Calculated properties

Crystal & System & Theory & Mean distance from B to 3 N neighbours (for the defect's B with the shorter distance to its nearest N) [Å] & Mean distance from B to 3 N neighbours (for the defect's B with the longer distance to its nearest N) [Å] \\
\hline
wurtzite AlN & nearest-neighbor B$_\text{Al}$–B$_\text{Al}$ pair, C1-symmetric defect with net charge +1 & RPBE at r2SCAN's lattice & 1.527 & 1.628 \\